{"formula": "Sb₄Zr₃", "sg": "I4/mmm", "xc": "HSE06", "computed energy gap [eV]": 0.00}
{"formula": "Pd₃Sb₂", "sg": "Ibam", "xc": "HSEsol", "computed energy gap [eV]": 0.00}
{"formula": "Au₄Mo", "sg": "I4/mmm", "xc": "HSE06", "computed energy gap [eV]": 0.00}
{"formula": "Cd₅SeSnTe₅", "sg": "Pm", "xc": "r2SCAN", "computed energy gap [eV]": 0.51}
{"formula": "Mn₂MoN", "sg": "P6̄m2", "xc": "HSE06", "computed energy gap [eV]": 0.00}
{"formula": "AlBiMg₂O₆", "sg": "R3", "xc": "DSH", "computed energy gap [eV]": 3.76}
{"formula": "AlCdH₅", "sg": "Immm", "xc": "TM", "computed energy gap [eV]": 0.27}
{"formula": "C10H18Br2N4S2Sn", "sg": "P-1", "case": "at 3 GPa", "xc": "TM", "computed energy gap [eV]": 3.57}
{"formula": "CuIrMnTi", "sg": "P4₂/mmc", "xc": "r²SCAN+rVV10", "remark": "doubtful", "computed energy gap [eV]": 0.00}
{"formula": "Nb₇Pt", "sg": "R3̄m", "xc": "HSEsol", "computed energy gap [eV]": 0.00}
{"formula": "Cl₃Si", "sg": "R3̄", "case": "ε_biax = -2.4% in the (0001) plane, all other strains zero", "xc": "rev-vdW-DF2", "computed energy gap [eV]": 4.93}
{"formula": "O₅Si₂Zn", "sg": "C2/c", "xc": "evGW0@PBEsol", "computed energy gap [eV]": 6.25}
{"formula": "CLaOs₂Zn₂", "sg": "P4/mmm", "xc": "mBEEF", "computed energy gap [eV]": 0.00}
{"formula": "Y2Fe2In", "sg": "Cmmm", "xc": "LDA", "computed energy gap [eV]": 0.00}
{"formula": "C20H10N4S2", "sg": "P-1", "case": "at 2 GPa", "xc": "rVV10", "computed energy gap [eV]": 0.46}
{"formula": "F₄MnZn", "sg": "P2₁2₁2", "xc": "r²SCANh", "computed energy gap [eV]": 3.24}
{"formula": "gamma′-trinickel aluminide", "sg": "Pm3̄m", "case": "+1.6% strain along the [111] axis, no transverse cell relaxation", "experiment": "unstrained Ni3Al (Cu3Au type, Pm-3m): band gap 0 eV (a metal, no gap)", "xc": "r2SCAN", "computed energy gap [eV]": 0.00}
{"formula": "CaOSr₃", "sg": "Pm3̄m", "xc": "r²SCAN+SOC", "computed energy gap [eV]": 0.00}
{"formula": "C11b AlCr₂", "sg": "I4/mmm", "case": "uniaxially strained by +1% along [001]", "xc": "HSE06", "computed energy gap [eV]": 0.00}
{"formula": "HfMo₃S₆Te₂", "sg": "P3m1", "xc": "rMS-RPBEl", "computed energy gap [eV]": 0.00}
{"formula": "BiMoN₃", "sg": "Ama2", "xc": "evGW0@r²SCAN", "computed energy gap [eV]": 1.26}
{"formula": "VNiAs", "sg": "Pnma", "xc": "HISS", "computed energy gap [eV]": 0.00}
{"formula": "Co₈Fe", "sg": "I4/mmm", "case": "uniaxially strained by -1% along [100]", "xc": "PBEsol", "computed energy gap [eV]": 0.00}
{"formula": "CuV₂O₆ (copper(II) metavanadate)", "sg": "Amm2", "xc": "B3PW91", "computed energy gap [eV]": 3.56}